{"compound": "Y3BiS6", "space_group": "P21/m", "system": "(30-1) surface", "method": "r2SCAN", "γ_surf [J m⁻²]": 0.5}
{"compound": "Sc₂Hf₃N₄", "space_group": "C2/m", "system": "(0 1 0) facet", "method": "RPBE", "C adsorption energy (RPBE) [eV]": -0.36, "O adsorption energy (RPBE) [eV]": -2.67, "RPBE adsorption energy of C relative to that of O [eV]": 2.30}
{"compound": "Pb₂Te₅", "space_group": "P1", "method": "r2SCAN+rVV10", "shear modulus G [GPa]": 13, "E-modulus [GPa]": 33}
{"compound": "Na₃PtIn₃O₈", "space_group": "R3̄m", "method": "G0W0@r2SCAN (with r2SCAN's spin-orbit coupling added)", "calculated Eg^dir (G0W0+SOC) [eV]": 3.83, "calculated minimum direct gap minus fundamental gap from G0W0 with spin-orbit coupling [eV]": 0.00}
{"compound": "MgNb₂Ru₃", "space_group": "P4/mmm", "method": "r2SCAN", "bulk elastic modulus [GPa]": 179}
{"compound": "Ba₂NiO₄", "space_group": "I4/mmm", "method": "r2SCAN", "enthalpy of formation [eV per atom]": -2.1}
{"compound": "Hf₄NbN₄", "space_group": "I4/m", "system": "(3 1 0) facet", "method": "r2SCAN", "NH₃ adsorption energy (r2SCAN) [eV]": -0.98}
{"compound": "CdIn₂Se₂S₂", "space_group": "F4̄3m", "method": "r2SCAN", "calculated minimum direct band gap [eV]": 1.27}